DFT-r2SCAN run on NbCr(110) surface (space group Pm-3m), 4.3 Å thick layer finished: surface energy = 2.26 J/m2